Computed values

Calculations on Ga2AlB3 in C2/m, monoclinic with r2SCAN yield a formation energy per atom of 0.05 eV atom⁻¹.
Calculations on Y3ScSi3 in Cmcm with r2SCAN yield a formation energy per atom of -0.82 eV atom⁻¹.
With r2SCAN, we obtain for RbRa4B3N6 in Im-3m, cubic a formation energy per atom of -1.01 eV atom⁻¹.
Calculations on RhVS4 in P1 with r²SCAN+rVV10 yield a formation energy per atom of -0.78 eV atom⁻¹.